Q: What does revPBE give for In₂AlP₂Sb [Imm2]?
A: The ΔE_f is -0.24 eV per atom.

Q: What does GGA-PBE give for In₃Na₅O₄ [I4/mmm]?
A: The ΔE_f is -0.92 eV per atom.

Q: What does r2SCAN+D3(BJ) give for ordered In₀.₅Ga₀.₅Te [P6̄m2] (remark: doubtful: it includes the strain energy of another functional's geometry)?
A: The ΔE_f is -0.42 eV per atom.

Q: What does r2SCAN+SOC give for Hf₃ScTi₄Si₈ [Pm] (remark: doubtful: it includes the strain energy of another functional's geometry)?
A: The ΔE_f is -0.81 eV per atom.